DFT results

PtPd₇Ge₄Si₄ [Pm] was studied in r2SCAN (remark: doubtful: it includes the strain energy of another functional's geometry), where its mixing energy relative to Pt₂GeSi and Pd₂GeSi in the Pm structure equals -4.781 meV per atom.